Simulation summary

With r2SCAN, we obtain for the Na interstitial defect in hydrogenated amorphous silicon nitride with excess Si (SiN:H, 13 at.% H) (charge 0, mean over cells) (remark: the glass is a bond-switching model; charge or spin leaves the guest in some cells) a N↑ − N↓ in the initial state of migration of 1 μ_B, a shortest interatomic distance to Na in the initial state of migration of 2.32 Å and a host strain energy at the start of the migration path of 0.99 eV.
With r2SCAN, we obtain for a Zn atom (bonded to 4 O; 3.21 Å from the defect) at an O vacancy holding two H (charge +2; as one H on metal and a hydroxyl; the missing O was bonded to 3 In and 1 Zn; nearest metals Zn at 1.9 Å, In at 2.0 Å, In at 2.3 Å, In at 2.9 Å and Zn at 3.7 Å) in a-InGaZnO (In:Ga:Zn = 1:1:2) (remark: such values missed their lab check; a learned potential made the glass; the sign means little, as η is near 1) a QCC C_Q for Zn-67 of 11.1 MHz and an asymmetry ηQ of the quadrupole coupling tensor of 0.97.
Calculations on the Pt(001)/P4mm-PbTiO3(001)/Pt(001) junction in short circuit (17 cation planes thick, ending in TiO2, at -2% biaxial strain, fcc Pt strained to fit the film, abrupt single-domain model, planes counted from the interface that the polarization points away from) with r²SCAN+rVV10 (remark: not checked against measurements) yield a layer-projected DOS at the Fermi energy, cation layer 1 of 0.034 per eV per cation, a layer-projected DOS at the Fermi energy, cation layer 2 of 0.0024 per eV per cation, a layer-projected DOS at the Fermi energy, cation layer 3 of 0.00043 per eV per cation, a layer-projected DOS at the Fermi energy, cation layer 4 of 3.4e-05 per eV per cation, a layer-projected DOS at the Fermi energy, cation layer 5 of 9.7e-06 per eV per cation and a layer-projected DOS at the Fermi energy, cation layer 6 of 1.6e-06 per eV per cation.
Calculations on Hf(NO3)4 adsorbed on a full inhibitor layer of acetic acid (bound by AcOH → C2H3O2* + ½ H2; 7.4 per nm²), less one molecule per cell, on bare W(110) (1.48 nm² cell) with r²SCAN+rVV10 (remark: not checked against measurements; the adsorbed precursor is ionized, so this holds only at about one per cell) yield an E_ads of the molecule (negative = bound) of -1.07 eV.
With rev-vdW-DF2, we obtain for the surface reaction MoO(NH)Cl2(ads) → Mo(NH)Cl2(ads) + O(ads) on the Mo/N-terminated (001) plane of β-Mo2N (remark: this method missed its lab check; the program warned about an electronic state) a transition-state energy relative to the adsorbed reactant of 1.78 eV.
With harmonic transition-state theory on rev-vdW-DF2, we obtain for the reaction SiI2N(C(CH3)(NCH(CH3)2))(CH(CH3)2)* → iPr-amd* + SiI2* on Ni-terminated δ-Ni2Si(100) (axes b < a < c) (iPr-amd: N,N'-diisopropylacetamidinate) (remark: this method missed its lab check on barriers) a base-10 logarithm of the forward reaction rate constant in s⁻¹ at 200 °C of 8.6, a base-10 logarithm of the forward reaction rate constant in s⁻¹ at 300 °C of 9.2 and a base-10 logarithm of the forward reaction rate constant in s⁻¹ at 400 °C of 9.7.
With transition-state theory on r²SCAN-D4//PBE0-D3(BJ), we obtain for the gas-phase reaction BiH2(iBu) → BiH3 + Me2C=CH2 (remark: not checked against measurements; a lower saddle may have been missed) a log10 of the first-order rate coefficient at the high-pressure limit, in s⁻¹, at 200 °C of -7.9, a log10 of the first-order rate coefficient at the high-pressure limit, in s⁻¹, at 300 °C of -4.1 and a log10 of the first-order rate coefficient at the high-pressure limit, in s⁻¹, at 400 °C of -1.4.
Calculations on NHN/ε-TaN(10-11) (N-terminated surface) with rev-vdW-DF2 yield a shortest interfacial N–Ta bond, adsorbate N to surface Ta of 2.13 Å, a length of the N–N bond in the adsorbed state of 1.44 Å and a N-H bond length of the adsorbed species of 1.03 Å.
With rev-vdW-DF2, we obtain for C2H6 adsorbed on Si-terminated NiSi2(111) a ΔE_ZPE,ads of 0.01 eV, a total net Bader charge summed over the adsorbate atoms of -0.03 e, a ΔΦ (after minus before adsorption) at one adsorbate per 1.15 nm² of -0.06 eV and a highest unscaled harmonic adsorbate frequency ω_max of 3009 1/cm.
Calculations on wurtzite GaN with As on 2.08% of the anion sites (stress-free, Ga48N47As cell) with r²SCAN+rVV10 (remark: this method missed its lab check) yield a high-frequency dielectric constant perpendicular to the c axis of 5.54 and a high-frequency dielectric constant parallel to the c axis of 5.72.
Calculations on the gas-phase reaction In(OiPr)3 + H2S → In(OiPr)2(SH) + iPrOH with transition-state theory on r²SCAN-D4//PBE0-D3(BJ) (remark: not checked against measurements; the saddle lies below the separated products; the reactants first form a complex; the barrier from the reactants' complex may be much higher; at the collision or kT/h limit) yield a log10(k_obs/s⁻¹) under pseudo-first-order conditions, 100 Pa co-reactant, 200 °C of 6.8.
Calculations on gas-phase CrO2F2 fragmenting into CrOF2 and atomic oxygen with CCSD(T)//ωB97X-D3(BJ) (remark: not checked against measurements; some of this molecule's thresholds have a large triples correction) yield a D_0 of 4.47 eV.
With DD-PBE0 on HSE06 geometries, we obtain for an Al_Ge center in rutile GeO2 in P42/mnm, #136 (charge 0, spin 1/2, about Cs symmetry, nucleus: Ge with 6 O at 1.83 to 2.02 Å, 2.02 Å from the atom with the most spin) a ⁷³Ge quadrupolar coupling constant of -21.8 MHz and a site spin magnetisation (Voronoi-cell integration) of -0.008 electrons.
With r²SCAN+rVV10, we obtain for a reconstructed, initially clean β-Ga2O3(010) surface with 14.6 adsorbed H atoms per nm² (1.37 nm² cell) (remark: a rebuilt layer, which a real surface needn't reach; from a provisional projection) a mean ICOHP per H–O bond, added H with 1 O neighbours of -9.29 eV and an average H–O ICOBI of added H atoms coordinated to 1 O of 0.78.
Calculations on gaseous BrNO (name: nitrosyl bromide) with ωB97M-V//ωB97X-D3(BJ) (remark: not checked against measurements; spin-contaminated; not a one-electron transition, so may not be a spectrum's first strong band) yield a negative-ion vertical detachment energy (ion made up of loosely held fragments) of 3.17 eV.
With r²SCAN+rVV10, we obtain for the Rh(110)/wz-Al0.67Sc0.33N(0001)/Rh(110) heterostructure under short-circuit conditions (8 cation planes thick, ordered alloy with zigzag chains of the rarer cation, fcc Rh strained to fit the film, abrupt single-domain model) (remark: not checked against measurements) a lower principal value of the electrode's lattice-mismatch strain when fitted to the film (positive if stretched) of -3.1 % and an electrode ε1 (higher principal value, matched to film, tensile +) of 5.0 %.